Calculated properties

compound	space group	case	theory	remark	result
the reaction RuH(PF2)2(PF3)2* → RuH(PF2)(PF3)2* + PF2* on Ru(0001)	-	-	rev-vdW-DF2	this method puts whole depositions too far uphill; a bond is so stretched that an adsorbate may be little more than its pieces	energy change of the surface reaction, each species adsorbed on its own -0.11 eV
ScPdZn	Cmcm	r2SCAN structure, axes a < c < b	r2SCAN + Boltzmann transport with a constant mean free path	not checked against measurements	transverse orbital magnetoresistance Δρ/ρ at Bλ = 100 T nm (averaged over three axes) 2.3 %; transverse orbital magnetoresistance Δρ/ρ at Bλ = 1000 T nm (averaged over three axes) 42 %; orbital contribution to the longitudinal magnetoresistance at Bλ = 100 T nm, averaged over x, y and z 1.0 %; orbital contribution to the longitudinal magnetoresistance at Bλ = 1000 T nm, averaged over x, y and z 20 %
clean TiN(100) surface	-	surface Ti atom (bonded to 5 N, and to N of the adsorbate; level with the adsorbate-free surface's top heavy atom; one of 2 alike) beside the adsorbed product of the step SiMe2(NMe2)2 → SiMe2(NMe2)* + NMe2*, at a coverage of 0.86/nm²	r2SCAN+rVV10	the product may have lower forms	d_min(Ti–N) 2.12 angstrom; d_max(Ti–N) 2.13 angstrom; length of the Ti-N bond to the adsorbed species 2.32 angstrom
InGaZnO4 (amorphous)	-	In atom (bonded to 5 O; 3.43 Å from the defect) at interstitial H (charge +1; as a hydroxyl; nearest metals Zn at 2.5 Å, Ga at 2.5 Å, In at 2.6 Å, In at 3.4 Å and In at 3.4 Å)	DFT (r2SCAN)	not checked against measurements; a learned potential made the glass; without the cell's charged background, about 0.2 eV higher per unit of positive charge; with the core hole its sign may differ	initial-state contribution to the In 1s binding energy shift from the average over In atoms in the defect-free film -0.18 eV; In 1s binding energy shift without final-state effects, relative to the same atom in the absence of the defect 0.09 eV
isolated system of one neutral phosphorus atom and one neutral palladium atom	-	for the lowest-energy unrestricted determinant found	scalar-relativistic r2SCAN	-	net number of unpaired spins at a separation of 2 Å 3
ZnO (P63mc) with In on 6.25% of the Zn sites (2.6×10²¹ cm⁻³)	-	periodic array of neutral dopants, at the undoped r2SCAN lattice, no spin-orbit coupling	DFT (r2SCAN)	not checked against measurements	energy shift upon doping of the lowest component of the split valence band maximum -0.558 eV; VBM spectral weight (lowest split component) 8 %; doping-induced shift of the second-lowest sublevel of the split valence band edge -0.017 eV; spectral weight carried by the second-lowest component of the split valence band maximum 85 %
formation of BBr2 and SiBrCl3 from BBr3 and SiCl3 via gas-phase abstraction	-	-	ωB97M-V//ωB97X-D3(BJ)	-	Eckart tunneling correction factor for the highest transition state at 100 °C 1; Eckart tunneling correction factor for the highest transition state at 200 °C 1; Eckart tunneling correction factor for the highest transition state at 300 °C 1; Eckart tunneling correction factor for the highest transition state at 400 °C 1
α-cristobalite SiO2(101) with 4.9 single silanols per nm²	-	band of the Si-O stretch of OH bonded to Si (mixed with the motion of the slab's own bonds; one mode per cell) at the reacting site after the step O-H* + RuCp2 → O-Ru(C5H5)* + CpH, 1.6 nm² cell	rev-vdW-DF2	the product may have lower forms	average length of the stretching bonds 1.641 angstrom
bare Cu(111)	-	inhibitor layer of trimethoxy(propyl)silane (bound by Si(nPr)(OMe)3 → SiC6H15O3* + ½ H2), 1.48 nm² cell, 0.7 molecules per nm²	r2SCAN+rVV10	this layer may not form	fractional surface coverage by the molecules' van der Waals spheres 0.35; maximum pinhole diameter 6.9 angstrom; mean molecular height above the surface, measured to the topmost atom 6.3 angstrom
an O vacancy near the interface of amorphous HfO2 on amorphous InGaZn4O7	-	6.6 Å into the amorphous InGaZn4O7 from interface 2, total charge +2, reaction: H in the O vacancy + H on a nearby anion → the vacancy + H2	hybrid DFT (HSE06)	one path at one site in one model; not checked against measurements	forward activation energy 1.76 eV; reverse barrier 0.87 eV; energy of reaction (final minus initial state) 0.88 eV
amorphous indium-zinc oxide (1:1 In:Zn)	-	O atom (of those within 4 Å) whose 1s level changes most at interstitial H (charge -1)	DFT (r2SCAN)	such values missed their lab check; a learned potential made the glass; some sites may ionize in a larger cell; some sites include a lasting rearrangement of the glass; most sites probably have a lower form	¹⁷O C_Q magnitude (mean of 16 sites) 3.20 MHz; min abs(C_Q) of ¹⁷O over 16 sites 1.40 MHz; ¹⁷O C_Q magnitude (max of 16 sites) 5.97 MHz; standard deviation (1σ) of the magnitude of the ¹⁷O quadrupolar coupling constant C_Q over 16 sites 1.24 MHz; mean magnitude of the ¹⁷O quadrupolar coupling constant C_Q over the 3 sites coordinated by 2 In and 1 Zn 5.23 MHz; mean magnitude of the ¹⁷O quadrupolar coupling constant C_Q over the 4 sites coordinated by 2 In and 2 Zn 2.27 MHz
PtAl	P213	interstitial Cl	r2SCAN + defect scattering theory	not checked against measurements; only the initial slope, as a whole at.% may add far less; a host atom left its site as it relaxed	residual resistivity increase per at.% of defects, dilute limit 157 μΩ cm per at.%
gas-phase electron–TiCl3(NCO) collision process yielding the TiCl2(NCO)⁺ fragment ion, a neutral Cl atom and 2 free electrons	-	-	PBE0-D3(BJ)//ωB97X-D3(BJ)	not checked against measurements	thermodynamic threshold energy at 0 K 12.55 eV
electron-attachment-induced cleavage of vapor-phase TaF2(OH) into neutral TaF(OH) and the atomic fluorine anion	-	-	PBE0-D3(BJ)//ωB97X-D3(BJ)	not checked against measurements; a ground state's spin is unsure	thermodynamic threshold energy at 0 K 3.15 eV
reaction of adsorbed cyclo[CH2CH2CHCHCH2CHCHCH] with adsorbed O to adsorbed cyclo[CCH2CH2CHCHCH2CHCH] and OH on Rh(211)	-	-	rev-vdW-DF2	not checked against measurements	energy change of the surface reaction, each species adsorbed on its own -0.40 eV
polar Pca2₁ phase of Hf0.5Zr0.5O2 with 12.5 cat.% Ga and 12.5 cat.% Ta	-	unstressed, a single quasi-random Hf12Zr12Ga4Ta4O64 supercell, uniform P reversal in which polar and spacer layers trade places	r2SCAN+rVV10	this method missed its lab check; another path to the same state is lower; real films switch at far lower fields	intrinsic switching field from the maximum slope of the energy path, forward 6.5 MV/cm; intrinsic coercive field from max. dE/dP along the path, backward switching 5.6 MV/cm